hexagonal La2O3, Co_La, charge +1, spin 5/2, about C3v symmetry, nucleus: Co with 4 O at 1.79 to 1.84 Å, part of the defect and with the most spin; PBEsol on HSE06 geometries (remark: transition-metal guests' couplings missed their lab check; the orbital term is left out, and may be large); isotropic hyperfine coupling constant of ⁵⁹Co -86.8 MHz; ⁵⁹Co dipolar hyperfine term A_dip (A_∥ = A_iso + 2A_dip) -2.48 MHz
zinc-blende SiGe [F-43m], Co on Si's site, an ordered alloy, charge -1, spin 1, about Cs symmetry, nucleus: Co with 4 Ge at 2.36 to 2.41 Å, part of the defect and with the most spin; DD-PBE0 on HSE06 geometries (remark: transition-metal guests' couplings missed their lab check; the orbital term is left out, and may be large); isotropic hyperfine coupling constant of ⁵⁹Co -54.5 MHz; ⁵⁹Co dipolar hyperfine term A_dip (A_∥ = A_iso + 2A_dip) -30.9 MHz
rutile TiO2 [P42/mnm, no. 136], Co_Ti, charge +2, spin 3/2, about Cs symmetry, nucleus: Co with 6 O at 1.81 to 1.91 Å, part of the defect, 1.83 Å from the atom with the most spin; r²SCAN on HSE06 geometries (remark: transition-metal guests' couplings missed their lab check; a lower, rearranged state exists; the orbital term is left out, and may be large; in a test radical the isotropic part was over 25% off the all-electron value); isotropic hyperfine coupling constant of ⁵⁹Co -69.8 MHz; ⁵⁹Co dipolar hyperfine term A_dip (A_∥ = A_iso + 2A_dip) -17.8 MHz
HfZrO4 [Pc], Co on Hf's site, polar orthorhombic phase, Hf and Zr in alternate (001) planes, charge -3, spin 1, about C1 symmetry, nucleus: Co with 3 O at 2.02 to 2.09 Å, part of the defect and with the most spin; r²SCAN on HSE06 geometries (remark: transition-metal guests' couplings missed their lab check; the orbital term is left out, and may be large; in a test radical the isotropic part was over 25% off the all-electron value); isotropic hyperfine coupling constant of ⁵⁹Co -192 MHz; ⁵⁹Co dipolar hyperfine term A_dip (A_∥ = A_iso + 2A_dip) 18.9 MHz